Within DFT (LDA), trigonal ordered Hf₀.₅Zr₀.₅S₂ (#164) is found to have a V/N of 20.6 Å^3/atom.
Within DFT-PBEsol, LiMnOS (P3m1) is found to have a V/N of 11.0 Å^3/atom.
Within PET-OMAD-S (machine-learned potential), orthorhombic N1 Ti1 Zr1 (#65) (+2% uniaxial strain along [010]) is found to have a V/N of 14.0 Å^3/atom.
tetragonal ordered YSc₂.₅Ga₀.₅N₄ (#123) (-2% biaxial strain in the (001) plane) was studied in SevenNet-l3i5 (machine-learned potential), where its V/N equals 11.9 Å^3/atom.